Simulation summary

A Ga atom (bonded to 4 O; 2.85 Å from the defect) at interstitial H (charge -1; as a hydroxyl; nearest metals In at 2.6 Å, In at 2.7 Å, In at 2.7 Å, Zn at 2.8 Å and Ga at 2.9 Å) in amorphous 5:1:6 indium-gallium-zinc oxide was studied in HSE06 on r²SCAN geometries (remark: such values missed their lab check; a learned potential made the glass; metals trap two of the electrons, and in HSE06 such forms are almost never as stable as charge +1; includes a lasting rearrangement of the glass), where its ⁷¹Ga NMR quadrupolar coupling parameter C_Q equals 23.2 MHz. Within DFT-r2SCAN, a Ga atom (bonded to 4 O at 1.81 to 1.99 Å) in amorphous InGaZnO4 of low density (4.75 g/cm³) (defect-free, quenched sample 2) (remark: such values missed their lab check; a learned potential made the glass) is found to have a ⁷¹Ga NMR quadrupolar coupling parameter C_Q of 26.8 MHz and a η<sub>Q</sub> of 0.42. Within LAK on r²SCAN geometries, a Ga atom (bonded to 5 O; 3.61 Å from the defect) at interstitial H (charge -1; as H on metal; nearest metals Ga at 1.7 Å, Ga at 1.8 Å, Ga at 2.6 Å, Ga at 3.2 Å and Ga at 3.4 Å) in Ga<sub>2</sub>O<sub>3</sub> with an amorphous structure (remark: such values missed their lab check; a learned potential made the glass; usually not the lowest form at this charge; the sign means little, as η is near 1) is found to have a ⁷¹Ga NMR quadrupolar coupling parameter C_Q of 17.4 MHz. Within HSE06 on r²SCAN geometries, a Ga atom (bonded to 5 O at 1.85 to 2.03 Å) in a-In-Ga-O (cation ratio In:Ga = 1:5) (no defects, quench #1) (remark: such values missed their lab check; a learned potential made the glass) is found to have a ⁷¹Ga NMR quadrupolar coupling parameter C_Q of -18.4 MHz. Within DFT-r2SCAN, a Ga atom (bonded to 5 O; to 6 O without the defect; 3.85 Å from the defect) at interstitial H (charge -1; as a hydroxyl; nearest metals Zn at 2.4 Å, In at 2.7 Å, Ga at 2.7 Å, Zn at 2.7 Å and In at 2.8 Å) in amorphous 1:3:2 indium-gallium-zinc oxide (remark: such values missed their lab check; a learned potential made the glass; metals trap two of the electrons, and in HSE06 such forms are almost never as stable as charge +1; includes a lasting rearrangement of the glass) is found to have a ⁷¹Ga NMR quadrupolar coupling parameter C_Q of 22.4 MHz and a η<sub>Q</sub> of 0.62. Within HSE06 on r²SCAN geometries, a Ga atom (bonded to 4 O; 2.59 Å from the defect) at interstitial H (charge +1; as a hydroxyl; nearest metals In at 2.6 Å, Ga at 2.6 Å, In at 2.6 Å, Ga at 2.6 Å and In at 2.9 Å) in amorphous 2:1:1 indium-gallium-zinc oxide (remark: such values missed their lab check; a learned potential made the glass; includes a lasting rearrangement of the glass) is found to have a ⁷¹Ga NMR quadrupolar coupling parameter C_Q of -15.1 MHz. Within LAK on r²SCAN geometries, a Ga atom (bonded to 4 O; 2.93 Å from the defect) at interstitial H (charge +1; as a hydroxyl; nearest metals In at 2.5 Å, In at 2.7 Å, In at 2.7 Å, Ga at 2.8 Å and Ga at 2.9 Å) in a-In-Ga-O (cation ratio In:Ga = 3:1) (remark: such values missed their lab check; a learned potential made the glass; includes a lasting rearrangement of the glass) is found to have a ⁷¹Ga NMR quadrupolar coupling parameter C_Q of 10.6 MHz. Within r²SCAN with semicore states, a Ga atom (bonded to 4 O at 1.82 to 1.92 Å) in amorphous 2:2:1 indium-gallium-zinc oxide (no defects, quench #7) (remark: such values missed their lab check; a learned potential made the glass) is found to have a ⁷¹Ga NMR quadrupolar coupling parameter C_Q of -28.0 MHz. Within DFT-r2SCAN, a Ga atom (bonded to 4 O; 2.64 Å from the defect) at interstitial H (charge -1; as H on metal; nearest metals Ga at 1.7 Å, Zn at 1.8 Å, Ga at 2.2 Å, Ga at 2.6 Å and In at 3.5 Å) in amorphous In-Ga-Zn oxide (In:Ga:Zn = 1:3:6) (remark: such values missed their lab check; a learned potential made the glass; usually not the lowest form at this charge) is found to have a ⁷¹Ga NMR quadrupolar coupling parameter C_Q of 16.2 MHz and a η<sub>Q</sub> of 0.22. Within LAK on r²SCAN geometries, a Ga atom (bonded to 4 O; 3.09 Å from the defect) at an O vacancy (charge +2; the missing O was bonded to 2 Ga and 1 Zn; nearest metals Ga at 2.0 Å, Zn at 2.4 Å, Ga at 2.9 Å, Ga at 3.0 Å and Ga at 3.1 Å) in amorphous Ga-Zn oxide (Ga:Zn = 5:1) (remark: such values missed their lab check; a learned potential made the glass; includes a lasting rearrangement of the glass) is found to have a ⁷¹Ga NMR quadrupolar coupling parameter C_Q of 18.6 MHz.